O-modified Ir(111) (0.25 ML O in fcc threefold hollows, 2×2) with 11.8 F per nm² adsorbed, 1.02 nm² cell | r2SCAN+rVV10 (remark: a rebuilt layer, which a real surface needn't reach; from a provisional projection; r2SCAN+rVV10's magnetism here may be an artefact) | mean ICOHP per F-Ir bond, added F with 1 Ir neighbors -4.43 eV | average F–Ir ICOBI of added F atoms coordinated to 1 Ir 0.51